Task: estimate the r²SCANh result for vanadium at the Ta position in monoclinic Ta₂SnO₆ in C2/c, No. 15 (x_V = 12.5%).
Answer: theoretical widest gap near the Fermi level 1.816 eV and theoretical gap between filled and empty levels 1.816 eV

Task: estimate the r2SCAN meta-GGA result for P_Te in orthorhombic ordered Cd₀.₅Hg₀.₅Se₀.₅Te₀.₅ in Pmc2₁, No. 26 (x_P = 12.5%).
Answer: theoretical widest gap near the Fermi level 0.316 eV and theoretical gap between filled and empty levels 0.000 eV

Task: estimate the DFT (PBEsol) result for orthorhombic La₂OS₂ in Ibam, No. 72.
Answer: theoretical widest gap near the Fermi level 0.851 eV and theoretical gap between filled and empty levels 0.851 eV

Task: estimate the HSE12s result for a neutral S vacancy (site 4 of 5) in Mo3SnS5Se3 in P3m1 (36-atom cell) (remark: doubtful: the cells may differ in a second way, such as a distortion that only some of them made, so their differences needn't come from the stated change).
Answer: theoretical widest gap near the Fermi level 0.266 eV and theoretical gap between filled and empty levels 0.266 eV

Task: estimate the DD-r²SCANH result for Cu2InAlTe4 in I-42m.
Answer: theoretical widest gap near the Fermi level 1.163 eV and theoretical gap between filled and empty levels 1.163 eV

Task: estimate the mBJ result for Y_Sr in tetragonal BaSr₂AlO₄F in I4/mcm, No. 140 (substitution level 1/8).
Answer: theoretical widest gap near the Fermi level 4.605 eV and theoretical gap between filled and empty levels 1.266 eV

When SiO2 (phase not stated) is measured, the band gap is 9.0 eV (indirect).
Task: estimate the HSE06 hybrid DFT result for orthorhombic SiO₂ in P2₁2₁2₁, No. 19.
Answer: theoretical widest gap near the Fermi level 7.404 eV and theoretical gap between filled and empty levels 7.404 eV

Task: estimate the HSE06 hybrid DFT result for a neutral Ga vacancy (site 4 of 7) in Ga7AlP8 in R3m (48-atom cell).
Answer: theoretical widest gap near the Fermi level 1.273 eV and theoretical gap between filled and empty levels 0.000 eV